First-principles data

| formula | case | theory | remark | result |
|---|---|---|---|---|
| amorphous mixed oxide of indium, gallium and zinc in the atomic proportions 3:1:1 | In atom (bonded to 6 O; 2.78 Å from the defect) at interstitial H (charge -1; as a hydroxyl; nearest metals In at 2.5 Å, In at 2.6 Å, In at 2.7 Å, Zn at 2.8 Å and In at 2.8 Å) | LAK on r²SCAN geometries | such values missed their lab check, which had only other elements; a learned potential made the glass; metals trap two of the electrons, and in HSE06 such forms are almost never as stable as charge +1; includes a lasting rearrangement of the glass | quadrupole coupling C_Q of ¹¹⁵In -240 MHz |
| low-density amorphous structure of InGaZnO4 at 5.53 grams per cubic centimetre | In atom (bonded to 5 O; to 6 O without the defect; 2.64 Å from the defect) at an O vacancy (charge +2; the missing O was bonded to 2 In, 1 Ga and 1 Zn; nearest metals Ga at 2.2 Å, In at 2.3 Å, In at 2.6 Å, Zn at 3.7 Å and Zn at 3.7 Å) | LAK on r²SCAN geometries | such values missed their lab check, which had only other elements; a learned potential made the glass; includes a lasting rearrangement of the glass | quadrupole coupling C_Q of ¹¹⁵In -154 MHz |
| a-In-Zn-O (cation ratio In:Zn = 1:1) | In atom (bonded to 5 O at 2.08 to 2.14 Å), sample 1, generated by quenching, no defect introduced | DFT-r2SCAN | such values missed their lab check, which had only other elements; a learned potential made the glass | quadrupole coupling C_Q of ¹¹⁵In 153 MHz; field-gradient asymmetry η 0.83 |
| amorphous mixed oxide of indium, gallium and zinc in the atomic proportions 4:1:1 | In atom (bonded to 5 O; 3.78 Å from the defect) at an O vacancy (charge +2; the missing O was bonded to 3 In and 1 Ga; nearest metals Ga at 2.1 Å, In at 2.5 Å, In at 2.5 Å, In at 2.6 Å and Zn at 2.8 Å) | HSE06 on r²SCAN geometries | such values missed their lab check, which had only other elements; a learned potential made the glass | quadrupole coupling C_Q of ¹¹⁵In -109 MHz |